Simulation summary

[r²SCAN on HSE06 geometries] MgO, Pd(Mg), charge 0, spin 1, about Oh symmetry, nucleus: Mg with 6 O at 2.04 to 2.11 Å, 4.24 Å from the atom with the most spin, mean of 6 alike (remark: the isotropic part lacks core polarization): isotropic hyperfine constant a(²⁵Mg) = -1.88 MHz, ²⁵Mg axial hyperfine parameter b (A∥ = a + 2b) = -0.26 MHz